Mg$_{2}$SnSiN$_{4}$ (I$\bar{4}$, tetragonal), substitutional Ag on the Mg site (site 1 of 2), 1 of 8 replaced by AM05 (remark: doubtful) → net spin moment of the cell 0.109 μB, largest spin moment on one atom 0.028 μB
CoPtGeSi (Pmn21), (100) surface, 5.2 Å film by optB86b-vdW (remark: doubtful: it includes the strain energy of another functional's geometry) → surface energy 1.95 J/m²
Be$_{2}$Si$_{2}$As$_{3}$P (Pm, monoclinic), substitutional Sb on the Si site (next to 2 As and 2 P), 1 of 8 replaced by RPBE → density of states within about 0.4 eV of the Fermi level 0.103 states/eV per atom
ScCu3In2O6 (C2/m) by PBEsol → shortest distance between two atoms 1.821 Å
WN$_{2}$ (P$\bar{6}$m2, hexagonal), (11$\bar{2}$0)-oriented surface, 7.2 Å thick film by LDA → work function 4.28 eV
AlB3P2As2 (R3m), (11-20) surface, 8.5 Å film by LDA → electron affinity 4.99 eV
zinc-blende GaBi (F$\bar{4}$3m, cubic), (1 1 0)-oriented surface, 6.7 Å thick film by r2SCAN → work function 4.25 eV
Li$_{2}$VAlO$_{4}$ (Pmmn, orthorhombic) by r²SCAN+D3(BJ) → largest spin moment on one atom 1.448 μB